At the HSE06 level, Cu$_4$Pd$_5$W (P4/mmm) shows a DOS within ~0.2 eV of E$_F$ of 0.363 states/eV per atom.
According to HSE06, Pt$_2$RuSc$_3$(10-10) surface (P-3m1) (slab thickness = 7.9 Å) has a DOS within ~0.2 eV of E$_F$ of 0.457 states/eV per atom.
At the LDA level, Zn$_2$Sc(11-20) surface (P6/mmm) (slab thickness = 8.6 Å) shows a DOS within ~0.2 eV of E$_F$ of 1.188 states/eV per atom.
According to r²SCAN, Ag$_2$RhZr(100) surface (I4/mmm) (slab thickness = 3.8 Å) has a DOS within ~0.2 eV of E$_F$ of 0.815 states/eV per atom.